Calculated properties

Calculations on Bi₂ZnCrO₆ [No. 1] with r²SCAN+U yield a Cr–O nearest-neighbor distance of 1.77 Å, a Zn–O nearest-neighbor distance of 1.94 Å and a Bi–O nearest-neighbor distance of 2.15 Å.
Calculations on SrRu₂SiP [No. 107] with DFT (r2SCAN) yield a Ru–P nearest-neighbor distance of 2.32 Å, a Ru–Si nearest-neighbor distance of 2.35 Å and a Sr–P nearest-neighbor distance of 3.30 Å.
Calculations on Hf₂AgAu [No. 99] with DFT (r2SCAN) yield a Hf–Au nearest-neighbor distance of 2.86 Å and a Hf–Ag nearest-neighbor distance of 2.89 Å.
With DFT (r2SCAN), we obtain for LaZnGa₄ [No. 63] a distance between nearest gallium atoms of 2.56 Å, a Zn–Ga nearest-neighbor distance of 2.56 Å and a La–Ga nearest-neighbor distance of 3.05 Å.
With DFT (r2SCAN), we obtain for ScHf2TiP4 [P2/m] a Ti–P nearest-neighbor distance of 2.56 Å, a Hf–P nearest-neighbor distance of 2.59 Å and a Sc–P nearest-neighbor distance of 2.60 Å.
Calculations on ordered Sr₁.₅Ca₀.₅Sb [No. 71] with r²SCAN+rVV10 yield a Sr–Sb nearest-neighbor distance of 3.34 Å and a Ca–Sb nearest-neighbor distance of 3.39 Å.
With r²SCAN+U, we obtain for ZnMn3O6 [P21/c] a Mn–O nearest-neighbor distance of 1.85 Å and a Zn–O nearest-neighbor distance of 1.86 Å.
With r²SCAN+U, we obtain for Sr₂CaCu₃O₆ [No. 123] a Cu–O nearest-neighbor distance of 1.79 Å, a Ca–O nearest-neighbor distance of 2.44 Å and a Sr–O nearest-neighbor distance of 2.67 Å.
Calculations on Ra₂AcTaO₆ [No. 12] with DFT (r2SCAN) yield a Ta–O nearest-neighbor distance of 2.01 Å, an Ac–O nearest-neighbor distance of 2.47 Å and a Ra–O nearest-neighbor distance of 2.82 Å.
With DFT (r2SCAN), we obtain for ordered CaIn₄.₅Ga₀.₅ [No. 123] an In–Ga nearest-neighbor distance of 3.21 Å, a distance between nearest indium atoms of 3.21 Å and a Ca–In nearest-neighbor distance of 3.29 Å.
With DFT (r2SCAN), we obtain for HfRh₆Ge₄ [No. 187] a Rh–Ge nearest-neighbor distance of 2.41 Å and a Hf–Rh nearest-neighbor distance of 3.03 Å.
Calculations on Cs2CdGe [Cmcm] with DFT (r2SCAN) yield a Cd–Ge nearest-neighbor distance of 2.60 Å and a distance between nearest cesium atoms of 3.93 Å.
Calculations on Ba₈Ni₂Au [No. 12] with DFT (r2SCAN) yield a Ba–Ni nearest-neighbor distance of 2.99 Å and a Ba–Au nearest-neighbor distance of 3.18 Å.
Calculations on Sc₂Pd₃Pt₃ [No. 47] with DFT (r2SCAN) yield a Pd–Pt nearest-neighbor distance of 2.81 Å, a distance between nearest platinum atoms of 2.81 Å and a Sc–Pd nearest-neighbor distance of 2.81 Å.
With r²SCAN+rVV10, we obtain for Tl2U2SnTe6 [C2/m] a U–Te nearest-neighbor distance of 3.06 Å, a Sn–Te nearest-neighbor distance of 3.17 Å and a Tl–Te nearest-neighbor distance of 3.40 Å.
With DFT (r2SCAN), we obtain for Zr₃TaRu₄ [No. 166] a Zr–Ru nearest-neighbor distance of 2.73 Å and a Ta–Ru nearest-neighbor distance of 2.75 Å.